First-principles data

TiGe2 (010) (Fddd) with a WSi2 (110) (I4/mmm) overlayer by r2SCAN+rVV10 → W_sep 2.50 J m-2, shortest nearest-neighbour distance across the interface 2.46 Å, contact potential across the interface -0.318 eV